DFT results

Formula; Space group; System; Method; Result
MoRhAl2; P4/mmm; -; MACE-MPA-0 (machine-learned potential); volume per atom 14 Å³ per atom
normal spinel magnesium aluminium oxide; -; external pressure of 3 GPa; PBE+D3; computed minimum direct band gap 5.514 eV